Simulation summary

GGA-PBE predicts that rutile (TiO₂) (uniaxial [001] strain of -2%) has a lowest optical phonon at the zone centre (negative if imaginary) of 29.82 cm⁻¹, a mean electronic relative permittivity of 7.782 and a long-wavelength refractive index (mean over directions) of 2.790. As measured, unstrained TiO2 (rutile, P42/mnm) has an electronic permittivity of 7 and a refractive index of 2.616 (at 589 nm, lower of two principal indices).
EAM (force field) predicts that trigonal Fe₂Co₅Pt₃ in No. 156 has a lowest optical phonon at the zone centre (negative if imaginary) of 33.87 cm⁻¹.
GGA-PBEsol gives a sheet of ZrNCl a lowest optical phonon at the zone centre (negative if imaginary) of 68.89 cm⁻¹.
LDA predicts that B2 ScRu (+2% (111) biaxial strain) has a lowest optical phonon at the zone centre (negative if imaginary) of 210.3 cm⁻¹.